Computed values

Task: estimate the Boltzmann equation in r2SCAN result for LiSm2FeO6 (space group P21/c) (remark: without scattering by spins).
Answer: ratio of the best direction's lattice thermal conductivity to the worst's at 300 K by the Boltzmann equation in r2SCAN 1.68, lattice thermal conductivity in its worst direction at 300 K by the Boltzmann equation in r2SCAN 3.41 W/(m K) and mean lattice thermal conductivity in r2SCAN at 300 K 4.57 W/(m K)

Q: What does PBEsol give for Sc<sub>4</sub>GeS<sub>2</sub> (space group Cmcm, no. 63)?
A: The resistivity at 300 K of a square wire 8 nm wide is 91.4 μΩ cm.

Q: What does r2SCAN give for LiCdPO4 (space group Pna21)?
A: The magnetic moment is 0.00 μB/atom.

Task: estimate the r2SCAN result for Zn<sub>4</sub>SeS<sub>3</sub> (space group Pmn2<sub>1</sub>, no. 31).
Answer: electronic permittivity 5.61, lowest optical vibration at Γ 63 cm⁻¹ and highest vibration at Γ, with the longitudinal shift 339 cm⁻¹